Computed values

| crystal | space group | case | functional | average DOS within approximately ±0.4 eV of the Fermi level [states/eV per atom] |
|---|---|---|---|---|
| SrMo8C9 | R3m | two dopants in close proximity | DFT-HSE06 | 0.282 |
| Ti4AuC2Sb | P-6m2 | - | HISS | 0.423 |